First-principles data

Q: What does GGA-PBEsol give for the (10-10) surface of Zr2InC MAX phase (P63/mmc) (11.5 Å film)?
A: The E_surf is 2.38 J/m2.

Task: estimate the GGA-PBEsol result for the (010) surface of Al3NPSb (Cm) (7.3 Å film).
Answer: E_surf 0.63 J/m2

Task: estimate the vdW-DF-C09 result for a (010)-oriented surface of GaAl2Li3O6 (C2/m) (d_slab = 4.3 Å) (remark: doubtful: it includes the strain energy of another functional's geometry).
Answer: E_surf 2.67 J/m2

Task: estimate the MACE-MPA-0 (machine-learned potential) result for the (110) surface of Heusler MnNi2Ge (Fm-3m) (8.1 Å film).
Answer: E_surf 1.32 J/m2

Q: What does GGA-PBE give for a (010)-oriented surface of GaAl3P4 (Cm) (d_slab = 3.9 Å) (remark: doubtful: it includes the strain energy of another functional's geometry)?
A: The E_surf is 0.66 J/m2.

Task: estimate the WC result for a (10-10)-oriented surface of Sn2NiAg (P-3m1) (d_slab = 10.8 Å) (remark: doubtful: it includes the strain energy of another functional's geometry).
Answer: E_surf 0.98 J/m2

Q: What does DFT-LDA give for a (100)-oriented surface of HfSiSe (P4/nmm) (d_slab = 5.4 Å) (remark: doubtful: it includes the strain energy of another functional's geometry)?
A: The E_surf is 1.97 J/m2.

Task: estimate the GGA-PBE result for a (10-10)-oriented surface of wurtzite LiCl (d_slab = 6.8 Å).
Answer: E_surf 0.19 J/m2